Simulation summary

Compound; System; Theory; Remark; ¹⁷O NMR quadrupolar coupling parameter C_Q [MHz]
a-InGaZnO₄ (low density, 5.53 g/cc); "O atom (bonded to 1 In, 2 Ga and 1 Zn; 3.93 Å from the defect) at interstitial H (charge +1; as a hydroxyl; nearest metals Zn at 2.6 Å, In at 2.7 Å, In at 2.8 Å, Ga at 3.2 Å and Ga at 3.2 Å)"; HSE06 on r²SCAN geometries; "such values missed their lab check; a learned potential made the glass; includes a lasting rearrangement of the glass"; 2.47